Crystal  Space group  System  Method  Remark  Vacuum work function [eV]
Al<sub>3</sub>Ru<sub>6</sub>TaTi<sub>2</sub>  P-3m1  (10-10) surface, 11.1 Å film  r2SCAN+SOC  -  4.2
Lu2Au2Sn  P42/mnm  (100) surface, 11.6 Å film  HISS  -  3.7
PtHf<sub>6</sub>P<sub>2</sub>  P-62m  (10-10) surface, 19.0 Å film  MS-B86bl  -  3.7
AlRh<sub>2</sub>Ti  I4/mmm  (100) surface, 6.2 Å film  LDA  -  4.4
W<sub>2</sub>NbS<sub>3</sub>Te<sub>3</sub>  Cm  two-dimensional (2D) nanosheet, 1 layer  HSE06  doubtful  5.0
Cu<sub>4</sub>ZrMg<sub>3</sub>  R-3m  (10-10) surface, 5.1 Å film  r2SCAN  doubtful: the cells may differ in a second way, such as a distortion that only some of them made, so their differences needn't come from the stated change  3.6
La3RhAl3Sn2  P-62m  (10-10) surface, 12.9 Å film  rev-vdW-DF2  -  3.1
GaRuSr  -  film, in (101) orientation,, about 8 Å thick (on the ordered crystal's own axes), with Al for the outermost Ga  MS-PBEl  -  3.6